Calculations on SrAu4Sn (C2/m) with r2SCAN meta-GGA yield a mean Bader basin volume (Sr) of 19.5 Å³, a mean Bader basin volume (Au) of 24.0 Å³ and a mean Bader basin volume (Sn) of 22.6 Å³.
With r2SCAN+rVV10, we obtain for Y4AgTe3 (Cmmm) a mean Bader basin volume (Ag) of 37.0 Å³, a mean Bader basin volume (Y) of 17.2 Å³ and a mean Bader basin volume (Te) of 40.4 Å³.
Calculations on SrCaGa (Pnma) with r2SCAN meta-GGA yield a mean Bader basin volume (Sr) of 26.4 Å³, a mean Bader basin volume (Ca) of 22.4 Å³ and a mean Bader basin volume (Ga) of 52.3 Å³.
Calculations on BaFeP (P4/nmm) with r2SCAN+rVV10 yield a mean Bader basin volume (Ba) of 40.0 Å³, a mean Bader basin volume (Fe) of 12.0 Å³ and a mean Bader basin volume (P) of 24.9 Å³.
With r2SCAN meta-GGA, we obtain for Au5SiSb (P4/mmm) a mean Bader basin volume (Au) of 20.2 Å³, a mean Bader basin volume (Si) of 11.0 Å³ and a mean Bader basin volume (Sb) of 19.6 Å³.
Calculations on SrCuRuO6 (C2) with r2SCAN+U yield a mean Bader basin volume (Sr) of 17.5 Å³, a mean Bader basin volume (Cu) of 8.4 Å³, a mean Bader basin volume (Ru) of 9.2 Å³ and a mean Bader basin volume (O) of 14.2 Å³.
Calculations on Y3SbSe (Pnma) with r2SCAN+rVV10 yield a mean Bader basin volume (Y) of 20.0 Å³, a mean Bader basin volume (Sb) of 42.6 Å³ and a mean Bader basin volume (Se) of 30.5 Å³.
With r2SCAN meta-GGA, we obtain for Ba3In4Ge2 (C2/m) a mean Bader basin volume (Ba) of 30.6 Å³, a mean Bader basin volume (In) of 33.8 Å³ and a mean Bader basin volume (Ge) of 34.8 Å³.
With r2SCAN meta-GGA, we obtain for Mg3NiRh2Zn3 (P-62m) a mean Bader basin volume (Mg) of 5.6 Å³, a mean Bader basin volume (Ni) of 16.7 Å³, a mean Bader basin volume (Rh) of 25.2 Å³ and a mean Bader basin volume (Zn) of 16.5 Å³.
With r2SCAN meta-GGA, we obtain for Mg2In3Sn2 (P-1) a mean Bader basin volume (Mg) of 8.7 Å³, a mean Bader basin volume (In) of 29.2 Å³ and a mean Bader basin volume (Sn) of 34.3 Å³.
Calculations on Ba2Cu6P5 (I4/mmm) with r2SCAN meta-GGA yield a mean Bader basin volume (Ba) of 25.2 Å³, a mean Bader basin volume (Cu) of 12.6 Å³ and a mean Bader basin volume (P) of 21.6 Å³.
Calculations on potassium pentafluoroantimonate(III) (P21/c) with r2SCAN meta-GGA yield a mean Bader basin volume (K) of 19.5 Å³, a mean Bader basin volume (Sb) of 19.3 Å³ and a mean Bader basin volume (F) of 16.0 Å³.
With r2SCAN meta-GGA, we obtain for La2OSeF2 (P63/m) a mean Bader basin volume (La) of 18.9 Å³, a mean Bader basin volume (O) of 13.2 Å³, a mean Bader basin volume (Se) of 33.1 Å³ and a mean Bader basin volume (F) of 13.7 Å³.
Calculations on Ba2AuZn4Ge3 (P-4m2) with r2SCAN meta-GGA yield a mean Bader basin volume (Ba) of 25.5 Å³, a mean Bader basin volume (Au) of 25.5 Å³, a mean Bader basin volume (Zn) of 16.7 Å³ and a mean Bader basin volume (Ge) of 25.0 Å³.
With r2SCAN+U, we obtain for Ti2O2(PO4) (C2/m) a mean Bader basin volume (Ti) of 9.6 Å³, a mean Bader basin volume (P) of 2.8 Å³ and a mean Bader basin volume (O) of 19.7 Å³.
Calculations on YbGa4 (C2/m) with r2SCAN meta-GGA yield a mean Bader basin volume (Yb) of 17.9 Å³ and a mean Bader basin volume (Ga) of 19.7 Å³.